DFT results

| crystal | space group | case | method | remark | result |
|---|---|---|---|---|---|
| Al6Cu2CoRh | #156 | neutral Co antisite on the Al site (CoAl) (next to 6 Al, 4 Cu and 1 Rh), 30-atom cell, from the pure elements | LDA | doubtful: it includes the strain energy of another functional's geometry | formation energy 1.7 eV |
| AlGa2InSb4 | #115 | - | MGGAC | - | calculated widest gap near the Fermi level 1.184 eV; calculated gap between filled and empty levels 1.184 eV |
| CsCl-type LuCd | Pm-3m | - | vdW-DF-cx | - | density of states within about 0.2 eV of the Fermi level 0.803 states/eV per atom; mean Fermi velocity 4.653 10⁵ m/s |
| LaY2Pd9 | P4/mmm | Ni substituting for Pd (site 2 of 4), 1 in 18 | PBEsol | - | density of states within about 0.4 eV of the Fermi level 0.616 states/eV per atom; spin polarisation near the Fermi level -5.54 % |
| TiV2N | P4/nmm | - | r2SCAN | - | lattice constant a 3.022 Å; lattice constant c 10.18 Å; density 5.850 g/cm³; mean distance to the nearest neighbour 2.117 Å; shortest distance between two atoms 1.941 Å |
| L10 NiMn | P4/mmm | - | PBEsol | - | density of states within about 0.4 eV of the Fermi level 0.786 states/eV per atom; spin polarisation near the Fermi level -43.43 %; largest spin moment on one atom 3.435 μB; magnetocrystalline anisotropy (positive for an easy axis) -0.003 meV/atom; magnetocrystalline anisotropy per volume (positive for an easy axis) -0.039 MJ/m³; orbital moment of the most magnetic element 0.011 μB |
| Co3Rh3Ir3V2Ta | #2 | - | BLYP | - | formation energy -0.4 eV per atom |
| Cr7Nb6(10-11) slab | #166 | 8.3 Å film | HISS | - | density of states within about 0.2 eV of the Fermi level 0.686 states/eV per atom |
| NiHf2Si3 | #69 | neutral Si antisite on the Ni site (SiNi), 36-atom cell | LDA | - | density of states within about 0.4 eV of the Fermi level 0.331 states/eV per atom |
| SnSc8Sb5 | #82 | neutral interstitial Ar (Ar_i), 28-atom cell, from the pure elements | SevenNet-0 (machine-learned potential) | - | formation energy 2.0 eV |
| V4Li2Na2Se5S3 | #8 | - | PBEsol | - | volume 16 Å³ per atom |
| HgZn2S2Se | R3m | (11-20) surface, 9.8 Å film | vdW-DF3-opt1 | - | ionization potential 5.6 eV |
| Pb4NaKRb2Sb4 | #8 | - | BEEF-vdW | doubtful: it includes the strain energy of another functional's geometry | formation energy -0.3 eV per atom |
| Pd2AgCuIn | R3m | (11-20) surface, 7.2 Å film | r2SCAN | - | mean distance to the nearest neighbour 2.598 Å; distance between the film's outermost nuclei 7.134 Å; shortest distance between two atoms 2.440 Å |
| T′-phase CuLa2O4 | - | W-on-La substitution (WLa), 1 in 10 | PBEsol | - | lattice constant a 3.965 Å; lattice constant c 12.06 Å; mean distance from the doped site to its 4 nearest neighbours 1.930 Å; change in volume per atom -3.350 % |
| Ni2PtFe3(100) slab | #51 | 5.5 Å film | PBEsol | - | mean distance to the nearest neighbour 2.457 Å; distance between the film's outermost nuclei 3.751 Å; shortest distance between two atoms 2.390 Å |